DFT results

1. oxygen vacancy with incorporated sulfur near the interface between amorphous SiO₂ and the amorphous InGaZnO₄ beneath it, 3.3 Å into the amorphous InGaZnO4 from interface 1: HISS (remark: one site in one model; one charge is only metastable; the passivant doesn't stay bonded at the defect; includes a wider rearrangement of the stack; an unsure charge correction; its depth differs with its charge; the same calculation in HSE06 missed its lab check) (+4/+3) charge transition level above the VBM of amorphous InGaZnO₄ 4.80 eV